Simulation summary

1. tetragonal Pt2CuAl (No. 123): r²SCAN density of electronic states g(E) within roughly 0.2 eV on either side of the Fermi level 0.184 states/eV per atom, average Fermi velocity 6.583 10⁵ m/s, direction-averaged Drude plasma frequency 4.355 eV, ħω_p,ab 3.831 eV, intraband plasma energy for polarisation parallel to the c axis 5.249 eV, ⟨ρλ⟩ (orientational average) 20.11 10⁻¹⁶ Ω m²
2. orthorhombic MgScTiCSn (No. 47): HSE density of electronic states g(E) within roughly 0.2 eV on either side of the Fermi level 0.391 states/eV per atom, modulus of rigidity (Hill average) 88.41 GPa, Young's modulus (Voigt–Reuss–Hill average) 210.7 GPa, Poisson's ratio (Hill) 0.192, longitudinal sound speed in the polycrystalline material 6.855 km s⁻¹, transverse elastic wave velocity in the polycrystal 4.233 km s⁻¹
3. tetragonal AgCdSeF (No. 129): HSE density of electronic states g(E) within roughly 0.2 eV on either side of the Fermi level 0.078 states/eV per atom
4. tetragonal Ti2CuGe (No. 123), +0.5% biaxial strain parallel to (001): optPBE-vdW density of electronic states g(E) within roughly 0.2 eV on either side of the Fermi level 1.021 states/eV per atom, average Fermi velocity 2.455 10⁵ m/s, E(ε) − E(0) 0.274 meV per atom, ⟨σ∥⟩ (tension positive) 0.518 GPa
5. Zr4GeC2P (P-6m2): LAK density of electronic states g(E) within roughly 0.2 eV on either side of the Fermi level 0.306 states/eV per atom
6. YPd2Ag4 (I4/mmm): GGA-PBEsol density of electronic states g(E) within roughly 0.2 eV on either side of the Fermi level 0.429 states/eV per atom, modulus of rigidity (Hill average) 35.42 GPa, Young's modulus (Voigt–Reuss–Hill average) 97.08 GPa, C11 161.0 GPa, C12 129.8 GPa, C13 82.82 GPa
7. tetragonal In2SbSe (No. 123), lattice fixed to that of In2SbTe: HISS density of electronic states g(E) within roughly 0.2 eV on either side of the Fermi level 0.308 states/eV per atom, average Fermi velocity 9.773 10⁵ m/s
8. L10 TaIr: rSCAN density of electronic states g(E) within roughly 0.2 eV on either side of the Fermi level 0.703 states/eV per atom, average Fermi velocity 6.669 10⁵ m/s
9. tetragonal Mg2ScZrAu2Cu2 (No. 115), lattice fixed to that of Mg2ScZrAu2Ag2: vdW-DF3-opt2 density of electronic states g(E) within roughly 0.2 eV on either side of the Fermi level 0.649 states/eV per atom
10. tetragonal ZrCoGe (No. 129): GGA-PBEsol density of electronic states g(E) within roughly 0.2 eV on either side of the Fermi level 0.863 states/eV per atom, modulus of rigidity (Hill average) 90.58 GPa, Young's modulus (Voigt–Reuss–Hill average) 229.9 GPa, C11 252.4 GPa, C12 134.1 GPa, C13 105.6 GPa
11. ZrAgAl (P-6m2), -0.75% uniaxial strain along [0001]: LAK density of electronic states g(E) within roughly 0.2 eV on either side of the Fermi level 0.561 states/eV per atom, average Fermi velocity 4.025 10⁵ m/s, E(ε) − E(0) 0.396 meV per atom, uniaxial tensile stress (negative in compression) -0.631 GPa
12. orthorhombic V2B3 (No. 63), +2% biaxial strain parallel to (001): r2SCAN+D3(BJ) density of electronic states g(E) within roughly 0.2 eV on either side of the Fermi level 0.389 states/eV per atom, E(ε) − E(0) 13.89 meV per atom, ⟨σ∥⟩ (tension positive) 13.12 GPa
13. tetragonal CaNiCuSi2 (No. 119): SOGGA11 density of electronic states g(E) within roughly 0.2 eV on either side of the Fermi level 0.553 states/eV per atom
14. tetragonal LaRu2SiAs (No. 107), +0.5% biaxial strain parallel to (001): LDA+SOC density of electronic states g(E) within roughly 0.2 eV on either side of the Fermi level 0.456 states/eV per atom
15. tetragonal Ta2WTi2 (No. 107): HSE density of electronic states g(E) within roughly 0.2 eV on either side of the Fermi level 1.341 states/eV per atom
16. tetragonal MgAg2SbS4 (No. 121), lattice fixed to that of MgCu2SbS4: DFT-LDA density of electronic states g(E) within roughly 0.2 eV on either side of the Fermi level 0.323 states/eV per atom